First-principles data

r2SCAN run on Zn2GeSiAs4 (I-4) finished: density = 5.01 g/cm3, energy above the convex hull of competing phases = 0 meV atom⁻¹, atomisation energy per atom = 3.13 eV atom⁻¹
r2SCAN run on NiAcO3 (Pm-3m) finished: density = 9.40 g/cm3, energy above the convex hull of competing phases = -132 meV atom⁻¹, atomisation energy per atom = 5.82 eV atom⁻¹, electronic density of states at the Fermi level N(EF) = 0.11 per eV per atom
r2SCAN run on Sn3Zr10Ge4 (P31m), spin-restricted finished: density = 7.28 g/cm3, atomisation energy per atom = 5.61 eV atom⁻¹, electronic density of states at the Fermi level N(EF) = 0.487 per eV per atom
r2SCAN run on Al4Au2Rh3 (I4/mmm) finished: density = 10.46 g/cm3, atomisation energy per atom = 5.03 eV atom⁻¹, electronic density of states at the Fermi level N(EF) = 0.256 per eV per atom